DFT results

compound	space group	case	method	remark	energy of formation [eV]
MgPt9Al2	P4/mmm	neutral Mg-on-Pt antisite (Mg_Pt) (site 2 of 4), 48-atom cell, from the pure elements	PET-OMat-S (machine-learned potential)	-	-0.9
Mg2Sc2Ag3Zn	P-4m2	neutral Ag-on-Mg antisite (Ag_Mg), 32-atom cell, from the pure elements	r2SCAN meta-GGA	-	0.5
CaMg8Cu4	C2/m	neutral Mg vacancy (12-fold site), 26-atom cell, from the pure elements	TM	doubtful: it includes the strain energy of another functional's geometry	1.2
In2SbTe	P4/mmm	neutral vacancy on the In sublattice (V_In) (next to 4 Sb and 2 Te), 32-atom cell, from the pure elements	SevenNet-0 (machine-learned potential)	-	0.5
MgAl2Se4	P-42m	neutral Al-on-Mg antisite, 28-atom cell, from the pure elements	HSE06 hybrid DFT	doubtful: it includes the strain energy of another functional's geometry	2.7
Sc2TaRh9	P4/mmm	neutral vacancy on the Rh sublattice (V_Rh) (site 4 of 4), 48-atom cell, from the pure elements	r2SCAN meta-GGA	-	2.5
YRhAu2	P4/mmm	neutral vacancy on the Y sublattice (V_Y), 32-atom cell, from the pure elements	DFT-LDA	doubtful: it includes the strain energy of another functional's geometry	5.4
LaMnGe	P4/nmm	neutral vacancy on the Mn sublattice (V_Mn), 24-atom cell, from the pure elements	HSE06 hybrid DFT	doubtful: it includes the strain energy of another functional's geometry	1.2